amorphous gallium zinc oxide with an atomic Ga:Zn ratio of 5:1, O atom (bonded to 3 Ga; 2.79 Å from the defect) at an O vacancy holding two H (charge +2; as one H on metal and a hydroxyl; the missing O was bonded to 3 Ga; nearest metals Ga at 1.8 Å, Ga at 2.0 Å, Ga at 2.2 Å, Ga at 3.1 Å and Zn at 3.6 Å) | HSE06 on r2SCAN geometries (remark: such values missed their lab check; a learned potential made the glass) | ¹⁷O QCC (C_Q) 4.51 MHz